At the r²SCAN level, η-Ti3N2 in R-3m shows a superconducting gap Δ of 0.018 meV, a superconducting London penetration depth of 80 nm, a coherence length of 2700 nm, a phonon-enhanced Sommerfeld coefficient of 5.5 mJ/(K² mol of formula units), a total density of states at EF (spin up + spin down) of 0.35 per eV per atom and a Drude plasma energy of 2.8 eV. At the PBEsol+SOC level, IrSr2 in Fm-3m, No. 225 shows a superconducting gap Δ of 0.019 meV, a superconducting London penetration depth of 68 nm, a coherence length of 2700 nm, a phonon-enhanced Sommerfeld coefficient of 11 mJ/(K² mol of formula units), a total density of states at EF (spin up + spin down) of 1.08 per eV per atom and a Drude plasma energy of 3.4 eV. According to PBEsol+SOC, AgAl2LaPt in P4/nmm, No. 129 has a superconducting gap Δ of 0.13 meV, a superconducting London penetration depth of 61 nm, a coherence length of 470 nm, a phonon-enhanced Sommerfeld coefficient of 11 mJ/(K² mol of formula units), a total density of states at EF (spin up + spin down) of 0.61 per eV per atom and a Drude plasma energy of 4.0 eV. At the r²SCAN level, InNZr2 in P6_3/mmc, No. 194 shows a superconducting gap Δ of 0.083 meV, a superconducting London penetration depth of 63 nm, a coherence length of 850 nm, a phonon-enhanced Sommerfeld coefficient of 5.5 mJ/(K² mol of formula units), a total density of states at EF (spin up + spin down) of 0.41 per eV per atom and a Drude plasma energy of 3.7 eV. According to r²SCAN, In2LiRh in Fm-3m, No. 225 has a superconducting gap Δ of 0.019 meV, a superconducting London penetration depth of 32 nm, a coherence length of 7800 nm, a phonon-enhanced Sommerfeld coefficient of 4.5 mJ/(K² mol of formula units), a total density of states at EF (spin up + spin down) of 0.35 per eV per atom and a Drude plasma energy of 7.1 eV. According to GGA-PBEsol, Co4Sc5Si10 in P4/mbm, No. 127 has a superconducting gap Δ of 0.35 meV, a spread in the pairing gap Δ of 90 %, a superconducting London penetration depth of 84 nm, a coherence length of 130 nm, a phonon-enhanced Sommerfeld coefficient of 30 mJ/(K² mol of formula units) and a total density of states at EF (spin up + spin down) of 0.43 per eV per atom. According to r²SCAN, AlCoNiSc2 in Imm2, No. 44 has a superconducting gap Δ of 0.064 meV, a superconducting London penetration depth of 54 nm, a coherence length of 950 nm, a phonon-enhanced Sommerfeld coefficient of 11 mJ/(K² mol of formula units), a total density of states at EF (spin up + spin down) of 0.67 per eV per atom and a Drude plasma energy of 4.3 eV. At the r²SCAN level, ScZr2 in Cmcm shows a superconducting gap Δ of 0.073 meV, a superconducting London penetration depth of 76 nm, a coherence length of 660 nm, a phonon-enhanced Sommerfeld coefficient of 8.1 mJ/(K² mol of formula units), a total density of states at EF (spin up + spin down) of 0.80 per eV per atom and a Drude plasma energy of 3.1 eV. According to PBEsol+SOC, Hf2PSe2 in R-3m, No. 166 has a superconducting gap Δ of 0.030 meV, a superconducting London penetration depth of 59 nm, a coherence length of 3400 nm, a phonon-enhanced Sommerfeld coefficient of 4.3 mJ/(K² mol of formula units), a total density of states at EF (spin up + spin down) of 0.26 per eV per atom and a Drude plasma energy of 3.9 eV. At the r²SCAN level, Y3Zn11 in Immm shows a superconducting gap Δ of 0.075 meV, a superconducting London penetration depth of 56 nm, a coherence length of 1000 nm, a phonon-enhanced Sommerfeld coefficient of 20 mJ/(K² mol of formula units), a total density of states at EF (spin up + spin down) of 0.41 per eV per atom and a Drude plasma energy of 4.2 eV. According to PBEsol+SOC, Rb2Hg7 in P-3m1 has a superconducting gap Δ of 0.19 meV, a spread in the pairing gap Δ of 79 %, a superconducting London penetration depth of 65 nm, a coherence length of 470 nm, a phonon-enhanced Sommerfeld coefficient of 12 mJ/(K² mol of formula units) and a total density of states at EF (spin up + spin down) of 0.33 per eV per atom. According to r²SCAN, Ba2In3Zn in Cm, No. 8 has a superconducting gap Δ of 0.048 meV, a superconducting London penetration depth of 81 nm, a coherence length of 1500 nm, a phonon-enhanced Sommerfeld coefficient of 8.7 mJ/(K² mol of formula units), a total density of states at EF (spin up + spin down) of 0.43 per eV per atom and a Drude plasma energy of 2.9 eV.